First-principles data

According to r²SCAN on HSE06 geometries, the Be$_{\mathrm{Al}}$-Zr$_{\mathrm{Al}}$ associate in AlN (charge +1, spin 1/2, about C1 symmetry, nucleus: Al with 4 N at 1.87 to 1.90 Å, 1.89 Å from the atom with the most spin, the lower in isotropic coupling's size of 2 such) (remark: the isotropic part lacks core polarization) has an a$_{iso}$(²⁷Al) of -27.2 MHz and a b(²⁷Al) = (A$_{∥}$ − A$_{iso}$)/2 of 0.78 MHz.

According to HSE06, Zr$_{\mathrm{Y}}$ in cubic O$_{3}$Y$_{2}$ (Ia$\bar{3}$) (at the Y site with 6 O neighbors (average distance 2.28 Å), spin moment 1 μB in the 0 charge state and 0 μB in the -1 charge state, with the 0 charge state in a metastable structure) (remark: the host also self-traps holes; such energies were too low in their lab check) has a vertical photoluminescence energy for hole capture at charge -1 of 4.09 eV.

At the rev-vdW-DF2 level, an ordered monolayer of the phosphonic acid C6H7O3P (R-PO(OH)2 → RPO3H* + ½ H2, R = phenyl) on bare Ag(111) surface (remark: this kind of calculation missed its lab check) shows a surface coverage that minimizes the energy per molecule (out of 3.47, 3.97 and 4.63) of 4.63 molecules/nm².

At the transition-state theory on RPBE//r²SCAN+rVV10 level, the etch step *TaO + *F → TaOF(g) (the Ta is an adatom, and takes F from the terrace) on Ta(110) with 0.8 F per nm² on its terrace (1.23 nm² cell) (remark: not checked against measurements; a higher saddle may lie on the way; its electronic state is in doubt; the products lie above the transition state) shows a decimal logarithm of the rate constant for surmounting the barrier (s⁻¹) at T = 25 °C of 8.8, a decimal logarithm of the rate constant for surmounting the barrier (s⁻¹) at T = 250 °C of 10.3 and a decimal logarithm of the rate constant for surmounting the barrier (s⁻¹) at T = 600 °C of 11.1.

According to DD-PBE0 on HSE06 geometries, the N$_{\mathrm{O}}$-Zn$_{\mathrm{In}}$ associate in cubic In$_{2}$O$_{3}$ (charge +1, spin 1/2, on the In site with 6 O at a mean 2.19 Å, about C1 symmetry, nucleus: N with 1 O at 1.37 Å and 2 In at 2.27 to 2.29 Å, part of the defect and with the most spin) has an isotropic hyperfine parameter A$_{iso}$ of ¹⁴N of 29.6 MHz, a dipolar hyperfine coupling T of ¹⁴N (A∥ = A$_{iso}$ + 2T) of 34.3 MHz, a ¹⁴N nuclear quadrupole coupling constant of -5.75 MHz and a net unpaired spin inside the atomic Voronoi polyhedron of 0.665 electrons.

According to rev-vdW-DF2//r²SCAN+rVV10, the etch step (*O)3SiF + H(g) → (*O)2SiHF + *O• (H• breaking the Si-O back bond, from the Si side) on fluorine-covered α-cristobalite SiO$_{2}$(101) at 4.9 F atoms/nm² (computational cell spanning 1.63 nm² in the surface plane) (remark: not checked against measurements) has an adsorption energy E$_{ads}$ before reaction (negative = exothermic) of -0.07 eV.

According to HSE06 on r²SCAN geometries, a Zn atom (bonded to 4 O; 2.17 Å from the defect) at an O vacancy with one H 2.6 Å away (charge -1; as H on metal; the missing O was bonded to 1 In, 1 Ga and 2 Zn; the metals nearest to the vacant site are Ga at 1.6 Å, In at 1.7 Å, Zn at 2.2 Å, Zn at 2.3 Å and Zn at 3.6 Å) in amorphous In-Ga-Zn oxide (In:Ga:Zn = 2:1:1) (remark: such values missed their lab check; a learned potential made the glass; metals trap two of the electrons, and in HSE06 such forms are almost never as stable as charge +1; the sign means little, as η is near 1) has a nuclear quadrupole coupling constant C_Q of ⁶⁷Zn of -30.4 MHz.

At the DD-PBE0 on HSE06 geometries level, the C$_{\mathrm{Al}}$-C$_{\mathrm{Al}}$ associate in alpha-Al$_{2}$O$_{3}$ (R$\bar{3}$c) (charge +3, spin 1/2, about C1 symmetry, nucleus: O with 4 Al at 1.87 to 2.05 Å, 2.47 Å from the atom with the most spin) shows an isotropic ¹⁷O hyperfine constant A$_{iso}$ of -19.7 MHz, a ¹⁷O dipolar hyperfine coupling T (A∥ = a$_{iso}$ + 2T) of -19.8 MHz, a C$_{Q}$(¹⁷O) of 0.84 MHz and a net unpaired spin inside the atomic Voronoi polyhedron of 0.110 electrons.

At the HSE06 on r²SCAN+rVV10 geometries level, tetragonal (P42/nmc) Hf0.5Zr0.5O2 with Se on 3.12% of the anion sites (stress-free, one quasi-random Hf16Zr16O62Se2 cell) (remark: the same calculation in r2SCAN+rVV10 missed its lab check; the tetragonal cell is distorted, and is tetragonal only on average) shows an E − E_Pca2_1 of 20.3 meV per formula unit.

According to r²SCAN with HSE06 band edges, Co$_{\mathrm{Y}}$ in Al$_{5}$O$_{12}$Y$_{3}$ garnet (remark: a further charge may be stable; this method missed its lab check) has a minimum stable charge state of -2 e.

According to PBEsol with a finer k-mesh on r²SCAN+rVV10 geometries, a shorted capacitor of polar (Pca21) Hf0.5Zr0.5O2 (111) between Pt(111) electrodes (6 cation planes thick, ordered alloy, fcc Pt strained to fit the film, abrupt single-domain model, polarization counted from cubic fluorite, with 1/2 N added for each outermost cation at its top interface, polarized away from the top interface) (remark: not checked against measurements; an electrode reconstructed; an electrode reconstructed in the reference capacitor; includes any change in the interface's reconstruction) has an uncorrected E$_{form}$ relative to the stoichiometric interface, with the nitrogen chemical potential set by N$_{2}$ at 0 K of 0.81 eV per N added.

According to rev-vdW-DF2, Ir(CH$_{3}$C(O)CHC(CH$_{2}$)O)(acac)(ads) → Ir(acac)(ads) + CH$_{3}$C(O)CHC(CH$_{2}$)O(ads) on Ir(100) (acac: acetylacetonate) (remark: this method missed its lab check; the barrier may be far too high, as the path may not begin at the reactant's lowest pose) has an activation energy (E$_{a}$) relative to the adsorbed reactant state of 1.19 eV.

According to HSE06, interstitial H in amorphous In-Ga oxide (In:Ga = 1:1) (180-atom sample no. 2, Fermi level at the conduction band minimum, against ½H2) (remark: a learned potential made the glass; the activation energy is too high, to judge by measurements) has an E$_{f}$ + E$_{m}$ (lowest formation energy, long-range migration barrier), q = +1 of 0.22 eV.

At the r²SCAN level, the La$_{\mathrm{Hf}}$-H$_{\mathrm{i}}$ associate in baddeleyite-type HfO$_{2}$ (lowest-energy configuration for each charge state) (remark: not checked against measurements) shows a V$_{rel}$ (q = +1, E$_{F}$ = VBM) of 13.2 Å³ and a relaxation volume for q = +1, E$_{F}$ at the CBM of 14.1 Å³.

According to r²SCAN, wurtzite AlN with 16.7% Zn and 16.7% Si on the cation sublattice ((0001) epitaxial film, biaxial strain of +1%, alloy modelled by one Al$_{32}$Zn$_{8}$Si$_{8}$N$_{48}$ SQS, spatially uniform P reversal passing through hexagonal BN-like layers) (remark: not checked against measurements) has a barrier height for polarization switching of 449.5 meV per formula unit, a ΔE(reversed − initial), same dopant site occupancy of 0.0 meV per formula unit and a half the switched polarization along c of 133.5 μC/cm².

At the PBEsol + transition-state theory with r²SCAN vibrations level, interstitial Si in WSi2 (I4/mmm) (remark: the same calculation in r2SCAN missed its lab check on diffusion in compounds) shows a base-10 logarithm of the point-defect diffusivity (cm²/s) at 300 °C for migration within the basal plane of -5.9.

At the ωB97X-D3(BJ) level, the reactant complex of the gas-phase reaction MoO2(acac)2 + SiH(NH2)3 → MoH(O)(OSi(NH2)3)(acac)2 (singlet; second reactant: a molecular model of a hydride on nitride; surface modeled: silicon nitride; acac: acetylacetonate) shows a Si–H separation for the bond that undergoes scission in the reaction of 1.49 angstrom, a MBO of the Si–H bond that breaks in the reaction of 0.94, a r(Mo–H) for the bond made in the reaction of 4.07 angstrom, a molybdenum-hydrogen bond order from Mayer analysis for the bond that the reaction forms of 0.00, a r(Si–O) for the bond made in the reaction of 3.59 angstrom and a silicon-oxygen bond order from Mayer analysis for the bond that the reaction forms of 0.00.

According to HISS, the near-interface Si_C centre for SiO$_{2}$ on the polar faces of 4H-SiC, interface model 3 (4H-SiC(0001)/SiO$_{2}$, Si face, interface 1, 0.7 Å inside the SiC, site coordination 4 Si) (remark: one site in one model; the same calculation in HSE06 missed its lab check) has an effective correlation energy U for defect charge q = +1 of -0.38 eV.

At the r²SCAN+rVV10//rev-vdW-DF2 level, the reaction HI* → H* + I* on Ru(0001) precovered with 1.3 PhEt per nm² (1.59 nm² cell, PhEt: ethylbenzene) (remark: the same calculation in rev-vdW-DF2 missed its lab check on clean surfaces' barriers; any barrier to entering the layer is left out) shows an energy of the activated complex relative to the reactant in the gas phase of -0.70 eV.

According to r²SCAN, a single interstitial Nb atom in a-Ru$_{37}$Ta$_{37}$N$_{26}$ (seeded in the largest open-volume sites and relaxed, site-averaged) (remark: this method missed its lab check; a learned potential made the glass; single hops understate the barrier to diffusion) has an E$_{m}$ of the easiest single hop of 1.76 eV and an E$_{sol}$ at the saddle point of the easiest hop, referenced to bulk Nb of 1.88 eV.

At the DD-RSH-CAM level, K$_{\mathrm{Ga}}$ in GaP shows an E(1−/2−) - E$_{VBM}$ of 1.30 eV and an E$_{CBM}$ - E(1−/2−) of 1.02 eV.

According to HSE06, the Be$_{\mathrm{In}}$-Sn$_{\mathrm{In}}$ associate in InP (lowest-energy configuration for each charge state) has a formation energy relative to the unstrained crystal at -1.5% hydrostatic volume strain, defect charge 0 of -168 meV, a formation energy relative to the unstrained crystal at +1.5% hydrostatic volume strain, defect charge 0 of 158 meV, a strain-induced change in formation energy of the defect in charge state 0, most favourable orientation, (001) biaxial strain of -2% of -213 meV, a strain-induced change in formation energy of the defect in charge state 0, most favourable orientation, (001) biaxial strain of +2% of 195 meV, a formation enthalpy change of the defect in charge state 0 with uniaxial loading along [110] to -1% strain, preferred orientation of -52 meV and a formation enthalpy change of the defect in charge state 0 with uniaxial loading along [110] to +1% strain, preferred orientation of 48 meV.

According to harmonic transition-state theory on r²SCAN+rVV10//rev-vdW-DF2, CH$_{2}$C(CH)NH$_{2}$* → CH$_{2}$C(CH)NH* + H* on Al/Cu-terminated θ-CuAl$_{2}$(101) (remark: the same calculation in rev-vdW-DF2 missed its lab check on barriers; a pose that displaces a surface atom is lower) has a common logarithm of the rate constant of the back reaction in s⁻¹ per site, at 300 °C and unit coverages of 1.2.

According to r²SCAN with half a core hole, an O atom (neighbours Ga at 1.90 Å (which has 5 O), Zn at 1.99 Å (4 O), Zn at 2.03 Å (4 O), In at 2.61 Å (6 O)) in amorphous indium gallium zinc oxide with an atomic ratio of In:Ga:Zn = 2:1:3 (non-defective cell, melt-quench realization 1, spectrum broadened by 1 eV, photon energies calibrated using the experimental ZnO peak) (remark: such values missed their lab check; a learned potential made the glass) has an O K-edge onset energy (σ = 0.25 Mb) of 531.97 eV, an O K-edge absorption centroid position in the 528–548 eV window of 538.58 eV, an O K-edge XAS peak position (1st of 3 peaks) of 534.7 eV, an E$_{peak}$ (O K-edge XAS, 2nd of 3 peaks) of 538.2 eV and a hν at O K-edge XAS peak 3 of 3 of 544.8 eV.

At the DD-RSH-CAM level, Ar$_{\mathrm{i}}$ in ordered In$_{0.25}$Al$_{0.75}$P (P$\bar{4}$3m) (chemically ordered alloy) shows a closest argon–aluminum distance, charge state +2 of 2.47 angstrom and a closest argon–aluminum distance, charge state 0 of 2.55 angstrom.

At the HSE06 on r²SCAN geometries level, an O atom (bonded to 2 In and 1 Ga; 3.90 Å from the defect) at an O vacancy holding one H (charge +1; as H on metal; the missing O was bonded to 1 Ga and 2 Zn; nearest metals Ga at 1.9 Å, Zn at 1.9 Å, Zn at 2.5 Å, Ga at 3.3 Å and Zn at 3.4 Å) in amorphous indium gallium zinc oxide with an atomic ratio of In:Ga:Zn = 1:1:2 (remark: such values missed their lab check; a learned potential made the glass) shows an oxygen-17 quadrupolar coupling C_Q of 5.39 MHz.

According to BEEF-vdW on rescaled rev-vdW-DF2 geometries, Mg in place of one Ta atom 0.9 Å below the N-terminated ε-TaN(10-11) surface (remark: the same calculation in rev-vdW-DF2 missed its lab check on pure metals) has a formation energy of substitutional Mg on the Ta site (referenced to the elemental solids) of 0.66 eV and an energy change on moving the impurity to this site from an equivalent site 3.3 Å below the surface of -1.16 eV.

At the r²SCAN level, Hf$_{0.5}$Zr$_{0.5}$O$_{2}$, tetragonal, S.G. P42/nmc, cation sites 6.25% Ge and 6.25% Ce (stress-free, Hf$_{14}$Zr$_{14}$Ge$_{2}$Ce$_{2}$O$_{64}$ SQS supercell, one configuration) (remark: the same calculation in r2SCAN+rVV10 missed its lab check; the tetragonal cell is distorted, and is tetragonal only on average; functionals disagree widely) shows a ⟨ε^S⟩, static relative permittivity of 54.3, a lowest principal clamped static permittivity ε^S of 20.3, an intermediate principal component of the static permittivity tensor (clamped) of 67.2 and a largest principal low-frequency dielectric constant, clamped (fixed strain) of 75.3.

At the optB88-vdW//rev-vdW-DF2 level, the decomposition of *HCOOH to *HCO and *OH on CO-modified Mo(110) (CO coverage 7.1 nm⁻²) (1.12 nm² of surface per periodic cell) (remark: not checked against measurements; the layer rearranges into a higher form than its reference, and a lower one may exist) shows a reaction energy at infinite separation of the adsorbed species of -1.28 eV.

At the optB88-vdW on rev-vdW-DF2 geometries level, an ordered monolayer of the thiol C6H6S (R-SH → RS* + H*, R = phenyl, H* on a surface anion) on bare ZnO(10$\bar{1}$0) in the wurtzite structure (3.98 molecules per square nanometre, with 2 in the computational cell) (remark: not checked against measurements) shows an average reaction energy per adsorbate (uncoated surface and gas as reference, negative = favourable) of -2.33 eV.

According to PBEsol on r²SCAN geometries, vacancy-assisted Re migration in B$_{2}$Nb (P6/mmm) (occupying the Nb lattice site, associated with a missing Nb atom) (remark: the same calculation in r2SCAN missed its lab check) has an activation energy for diffusion with a frozen-in vacancy concentration of 5.21 eV.

According to r²SCAN, an O atom (of a hydroxyl; neighbours Zn at 2.00 Å (which has 4 O), In at 2.24 Å (5 O), In at 2.52 Å (5 O); H at 0.992 Å; 0.99 Å from the defect) at an O vacancy holding two H (charge +2; as one H on metal and a hydroxyl; the missing O was bonded to 3 In and 1 Zn; nearest metals In at 2.1 Å, In at 2.2 Å, Zn at 2.7 Å, In at 2.7 Å and Zn at 2.9 Å) in amorphous indium gallium zinc oxide with an atomic ratio of In:Ga:Zn = 3:1:1 (remark: such values missed their lab check; a learned potential made the glass) has an oxygen-17 quadrupolar coupling C_Q of -3.57 MHz and an asymmetry η$_{Q}$ of the quadrupole coupling tensor of 0.49.